DFT results

When Zr<sub>2</sub>NbSi<sub>2</sub> (P4/mbm) is calculated with DFT-PBEsol, the electronic DOS in a window of about ±0.2 eV centered on the Fermi energy is 0.414 states/eV per atom, the G<sub>VRH</sub> is 111.2 GPa, the Young's modulus (Voigt–Reuss–Hill average) is 271.7 GPa, the C<sub>11</sub> is 321.9 GPa, the C<sub>12</sub> is 88.79 GPa and the C<sub>13</sub> is 102.4 GPa.
When Hf<sub>3</sub>Pb (Pm-3m) is calculated with DFT (r2SCAN), the lowest optical phonon frequency at Γ (imaginary shown as negative) is 99.43 1/cm.